Simulation summary

Within WC, gallium mononitride (+2.4% uniaxial strain along [1-100], other dimensions held) is found to have a calculated band gap of 1.70 eV. In the lab, unstrained GaN (2H, P63mc) shows a band gap of 3.44 eV (direct).
Within BEEF-vdW, Mg2Pt6B [Fm-3m] is found to have a calculated band gap of 0.00 eV.